crystal  symmetry  theory  result
RaSr2As2  P-3m1  r2SCAN+rVV10  mean Bader basin volume (Ra) 35.5 Å³; mean Bader basin volume (Sr) 23.0 Å³; mean Bader basin volume (As) 52.6 Å³
AuSb3  R-3m  r2SCAN+rVV10  mean Bader basin volume (Au) 24.0 Å³; mean Bader basin volume (Sb) 26.0 Å³
RbLiPaBr6  P-31c  r2SCAN+rVV10  mean Bader basin volume (Rb) 29.4 Å³; mean Bader basin volume (Li) 4.0 Å³; mean Bader basin volume (Pa) 20.8 Å³; mean Bader basin volume (Br) 42.6 Å³
Sc3Zr2Sb3  P6_3/mcm  r2SCAN meta-GGA  mean Bader basin volume (Sc) 14.6 Å³; mean Bader basin volume (Zr) 17.3 Å³; mean Bader basin volume (Sb) 34.8 Å³
NbW2Mo  Fm-3m  r2SCAN meta-GGA  mean Bader basin volume (Nb) 13.8 Å³; mean Bader basin volume (W) 17.8 Å³; mean Bader basin volume (Mo) 15.6 Å³
Ca2Ni3AlGe4  P-4m2  r2SCAN meta-GGA  mean Bader basin volume (Ca) 13.1 Å³; mean Bader basin volume (Ni) 15.7 Å³; mean Bader basin volume (Al) 8.4 Å³; mean Bader basin volume (Ge) 21.4 Å³
C11H24BrNO2  P-1  r2SCAN+rVV10  mean Bader basin volume (C) 8.2 Å³; mean Bader basin volume (H) 6.2 Å³; mean Bader basin volume (O) 18.0 Å³; mean Bader basin volume (N) 7.3 Å³; mean Bader basin volume (Br) 41.4 Å³
Mg16PdAl12  Cm  r2SCAN meta-GGA  mean Bader basin volume (Mg) 7.9 Å³; mean Bader basin volume (Pd) 37.4 Å³; mean Bader basin volume (Al) 33.0 Å³
K2NpI6  R-3  r2SCAN+rVV10  mean Bader basin volume (K) 24.4 Å³; mean Bader basin volume (Np) 21.1 Å³; mean Bader basin volume (I) 53.5 Å³
Mo2CoIr5  Amm2  r2SCAN meta-GGA  mean Bader basin volume (Mo) 11.8 Å³; mean Bader basin volume (Co) 10.2 Å³; mean Bader basin volume (Ir) 15.7 Å³
MnCoGa2  I4/mmm  r2SCAN meta-GGA  mean Bader basin volume (Mn) 11.5 Å³; mean Bader basin volume (Co) 12.9 Å³; mean Bader basin volume (Ga) 13.9 Å³
In3IBrCl  P2_1/m  r2SCAN+rVV10  mean Bader basin volume (In) 28.4 Å³; mean Bader basin volume (I) 45.6 Å³; mean Bader basin volume (Br) 35.5 Å³; mean Bader basin volume (Cl) 27.8 Å³
CsBi2Br7  P-1  r2SCAN+rVV10  mean Bader basin volume (Cs) 39.7 Å³; mean Bader basin volume (Bi) 22.5 Å³; mean Bader basin volume (Br) 38.9 Å³
Ni8SnAs2  P-1  r2SCAN meta-GGA  mean Bader basin volume (Ni) 11.2 Å³; mean Bader basin volume (Sn) 15.9 Å³; mean Bader basin volume (As) 14.0 Å³
Y2Pt4In3Sn  P-4m2  r2SCAN meta-GGA  mean Bader basin volume (Y) 16.9 Å³; mean Bader basin volume (Pt) 25.8 Å³; mean Bader basin volume (In) 18.9 Å³; mean Bader basin volume (Sn) 20.4 Å³
Ir2VGa  P4/mmm  r2SCAN meta-GGA  mean Bader basin volume (Ir) 18.1 Å³; mean Bader basin volume (V) 9.0 Å³; mean Bader basin volume (Ga) 10.1 Å³